compound & symmetry & case & theory & remark & result \\
\hline
merenskyite (PdTe2) & - & -1% uniaxial strain along [11-20] & HSE & - & lowest optical phonon at the zone centre (negative if imaginary) 62.94 cm⁻¹ \\
ordered CuGa0.5Al0.5Te2 & I-42m & - & GGA-PBEsol & - & lowest optical phonon at the zone centre (negative if imaginary) 54.33 cm⁻¹; mean lattice thermal conductivity at 300 K 12.93 W/(m K); lattice thermal conductivity across the c axis at 300 K 13.54 W/(m K); lattice thermal conductivity along the c axis at 300 K 11.72 W/(m K); mean lattice thermal conductivity at 300 K with a single isotope of each element 13.30 W/(m K) \\
CaSnF6 & P312 & - & GGA-PBEsol & - & lowest optical phonon at the zone centre (negative if imaginary) 81.54 cm⁻¹; mean electronic relative permittivity 2.135; long-wavelength refractive index (mean over directions) 1.461; birefringence (extraordinary less ordinary index) 0.022 \\
AgScGeS4 & I-4 & - & LDA & doubtful: it relaxed to a cell whose proportions differ from the given one's by over 8% & lowest optical phonon at the zone centre (negative if imaginary) 40.06 cm⁻¹ \\